When RhPt2Sn2 (space group P-3m1) (cell parameters taken from RhPt2Ga2) is calculated with HSE06 (remark: without LO-TO splitting), the highest optical phonon frequency at Γ is 268 cm⁻¹.